{"compound": "rutile tin dioxide", "system": "migration of the N(O)–V(O) pair, path: the lowest for long-range travel along one line, charge +1", "method": "DFT-r2SCAN", "remark": "a rival form or path lies close; not checked against measurements", "lowest principal component of the activation elastic dipole tensor, transition state minus the orientation average of the ground state (positive if the crystal expands) [eV]": -10.6, "middle eigenvalue of ΔP = P_saddle − ⟨P_ground state⟩, with ⟨ ⟩ the average over orientations (positive for lattice expansion) [eV]": 1.8, "max. principal value of the migration dipole tensor, transition state minus orientational average of the ground state (> 0 for expansion) [eV]": 5.1}
{"compound": "Si(100) 2×1 with both atoms of every dimer bearing one H", "system": "etch step (*Si)2(*SiH)SiF + HF(g) + HF(g) → (*Si)(*SiH)SiF2 + *SiH + HF(g) (HF breaking the Si-Si back bond, with a second HF as the proton's relay), A = 1.18 nm² per surface cell", "method": "HSE06-D3(BJ)//r2SCAN+rVV10", "remark": "r2SCAN+rVV10 missed its lab check on barriers", "intrinsic barrier from the adsorbed state [eV]": 1.57, "TS energy relative to separated reactants [eV]": 0.89, "Ea,rev (from an intermediate) [eV]": 1.78}